Crystal; Symmetry; Functional; Result
cesium barium niobium selenide CsBaNbSe4; P2_1/m, #11; r2SCAN+rVV10; "occupation n_5p per Cs atom 6.0; mean energy of the filled cesium 5p states measured from the valence band edge -7.67 eV; occupation n_5p per Ba atom 6.0; mean energy of the filled barium 5p states measured from the valence band edge -12.47 eV; occupation n_4d per Nb atom 4.0; occupation n_4p per Se atom 4.8"
nickel gallium germanide Ni7GaGe2; I4/mmm, #139; r2SCAN meta-GGA; "occupation n_3d per Ni atom 8.9; band center ε_3d − E_F of occupied Ni states -1.95 eV; occupation n_4s per Ga atom 1.3; band center ε_4s − E_F of occupied Ga states -7.61 eV; occupation n_4p per Ga atom 2.6; band center ε_4p − E_F of occupied Ga states -4.03 eV"
barium chlorapatite (Ba5(PO4)3Cl); -; r2SCAN meta-GGA; "occupation n_3p per Cl atom 5.8; mean energy of the filled chlorine 3p states measured from the valence band edge -1.77 eV"
intermetallic LaAuAl; Pnma, #62; r2SCAN meta-GGA; "occupation n_3p per Al atom 2.3; band center ε_3p − E_F of occupied Al states -2.29 eV"
intermetallic Ir2PdAl3; P4/mmm, #123; r2SCAN meta-GGA; "occupation n_5d per Ir atom 8.2; band center ε_5d − E_F of occupied Ir states -3.72 eV; occupation n_4d per Pd atom 9.4; band center ε_4d − E_F of occupied Pd states -4.10 eV; occupation n_3p per Al atom 2.1; band center ε_3p − E_F of occupied Al states -5.03 eV"
CmFeC2; Amm2, #38; r2SCAN meta-GGA; "per-atom curium 6d orbital population (occupied states) 2.1; centroid of the occupied Cm 6d PDOS (E_F = 0) -3.75 eV; per-atom curium 5f orbital population (occupied states) 7.1; centroid of the occupied Cm 5f PDOS (E_F = 0) -3.23 eV; occupation n_3d per Fe atom 6.6; band center ε_3d − E_F of occupied Fe states -2.65 eV"
lithium actinium uranium fluoride Li2AcUF8; I-4, #82; r2SCAN+U; "occupation n_6d per Ac atom 0.8; mean energy of the filled actinium 6d states measured from the valence band edge -7.42 eV; occupation n_5f per Ac atom 0.4; mean energy of the filled actinium 5f states measured from the valence band edge -6.86 eV; occupation n_6d per U atom 0.9; mean energy of the filled uranium 6d states measured from the valence band edge -7.45 eV"
SbO2F; C2/c, #15; r2SCAN meta-GGA; "occupation n_5s per Sb atom 0.7; mean energy of the filled antimony 5s states measured from the valence band edge -8.30 eV; occupation n_5p per Sb atom 1.0; mean energy of the filled antimony 5p states measured from the valence band edge -5.00 eV; occupation n_2p per O atom 5.0; mean energy of the filled oxygen 2p states measured from the valence band edge -1.87 eV"
Cs2Cu(SeO4)2; P-1, #2; r2SCAN+U; "occupation n_2p per O atom 4.9; mean energy of the filled oxygen 2p states measured from the valence band edge -2.32 eV"
thallium copper mercury sulfide TlCuHgS2; P2/c, #13; r2SCAN+rVV10; "occupation n_6s per Tl atom 1.9; mean energy of the filled thallium 6s states measured from the valence band edge -4.89 eV; occupation n_6p per Tl atom 1.0; occupation n_3d per Cu atom 9.7; mean energy of the filled copper 3d states measured from the valence band edge -2.53 eV; occupation n_5d per Hg atom 9.9"
potassium uranium zirconium oxide K3U2ZrO9; P3m1, #156; r2SCAN+U; "occupation n_3p per K atom 6.0; mean energy of the filled potassium 3p states measured from the valence band edge -12.66 eV; occupation n_6d per U atom 1.6; mean energy of the filled uranium 6d states measured from the valence band edge -3.89 eV; occupation n_5f per U atom 2.5; mean energy of the filled uranium 5f states measured from the valence band edge -2.27 eV"
CrIrSbO6; P4_2nm, #102; r2SCAN+U; "occupation n_3d per Cr atom 4.0; mean energy of the filled chromium 3d states measured from the valence band edge -3.18 eV; occupation n_5d per Ir atom 6.7; mean energy of the filled iridium 5d states measured from the valence band edge -3.57 eV; occupation n_5s per Sb atom 0.7; mean energy of the filled antimony 5s states measured from the valence band edge -9.63 eV"
Rb2NaPuBr5; Cmc21; r2SCAN+U; "occupation n_4p per Rb atom 6.0; mean energy of the filled rubidium 4p states measured from the valence band edge -12.91 eV; occupation n_6d per Pu atom 1.1; mean energy of the filled plutonium 6d states measured from the valence band edge -5.31 eV; occupation n_5f per Pu atom 6.0; mean energy of the filled plutonium 5f states measured from the valence band edge -0.40 eV"
palladium zinc phosphide Pd6Zn2P; P-62m, #189; r2SCAN meta-GGA; "occupation n_4d per Pd atom 9.4; band center ε_4d − E_F of occupied Pd states -2.88 eV; occupation n_3d per Zn atom 10; band center ε_3d − E_F of occupied Zn states -7.00 eV; occupation n_3p per P atom 3.4; band center ε_3p − E_F of occupied P states -5.52 eV"
C12H20CuN10O6; P-1, #2; r2SCAN+rVV10; "occupation n_2p per N atom 3.3; mean energy of the filled nitrogen 2p states measured from the valence band edge -5.68 eV; occupation n_1s per H atom 0.6; mean energy of the filled hydrogen 1s states measured from the valence band edge -5.95 eV"
cesium praseodymium terbium sulfide Cs3PrTb2S6; C2/m, #12; r2SCAN+rVV10; "occupation n_5p per Cs atom 6.0; mean energy of the filled cesium 5p states measured from the valence band edge -7.89 eV; occupation n_5d per Pr atom 1.8; occupation n_5d per Tb atom 1.8; occupation n_3p per S atom 4.9; mean energy of the filled sulfur 3p states measured from the valence band edge -1.28 eV"
CsGd2Cu3S5; Cmcm; r2SCAN meta-GGA; "occupation n_5p per Cs atom 6.0; mean energy of the filled cesium 5p states measured from the valence band edge -8.49 eV; occupation n_5d per Gd atom 1.9; occupation n_4f per Gd atom 7.1; mean energy of the filled gadolinium 4f states measured from the valence band edge -4.81 eV; occupation n_3d per Cu atom 9.7"
NdCu4P2; Pnnm; r2SCAN meta-GGA; "occupation n_5d per Nd atom 2.5; band center ε_5d − E_F of occupied Nd states -3.53 eV; occupation n_3d per Cu atom 9.7; band center ε_3d − E_F of occupied Cu states -3.49 eV; occupation n_3p per P atom 4.1; band center ε_3p − E_F of occupied P states -4.36 eV"
intermetallic CrPt2Cu; I4/mmm, #139; r2SCAN meta-GGA; "occupation n_3d per Cr atom 4.9; band center ε_3d − E_F of occupied Cr states -2.19 eV; occupation n_5d per Pt atom 9.0; band center ε_5d − E_F of occupied Pt states -3.66 eV; occupation n_3d per Cu atom 9.7; band center ε_3d − E_F of occupied Cu states -2.59 eV"
CaMg14Zr; P4/mmm; r2SCAN meta-GGA; "occupation n_4d per Zr atom 4.0; band center ε_4d − E_F of occupied Zr states -1.11 eV"
sodium platinum gallium oxide Na3PtGa3O8; R-3m, #166; r2SCAN meta-GGA; "occupation n_2p per O atom 5.0; mean energy of the filled oxygen 2p states measured from the valence band edge -2.72 eV"
bismuth titanium tungsten oxide Bi6Ti3WO18; P1, #1; r2SCAN meta-GGA; "occupation n_6s per Bi atom 1.8; mean energy of the filled bismuth 6s states measured from the valence band edge -8.00 eV; occupation n_6p per Bi atom 1.3; mean energy of the filled bismuth 6p states measured from the valence band edge -3.52 eV; occupation n_3d per Ti atom 2.0; mean energy of the filled titanium 3d states measured from the valence band edge -3.07 eV"
Zr2Ta3Fe; P63/mmc; r2SCAN meta-GGA; "occupation n_4d per Zr atom 3.0; band center ε_4d − E_F of occupied Zr states -1.44 eV; occupation n_5d per Ta atom 4.1; band center ε_5d − E_F of occupied Ta states -1.81 eV; occupation n_3d per Fe atom 6.8; band center ε_3d − E_F of occupied Fe states -2.04 eV"
Pa2O2Se2S; R-3m, #166; r2SCAN+rVV10; "occupation n_4p per Se atom 4.2; mean energy of the filled selenium 4p states measured from the valence band edge -1.67 eV; occupation n_3p per S atom 4.5; mean energy of the filled sulfur 3p states measured from the valence band edge -2.58 eV"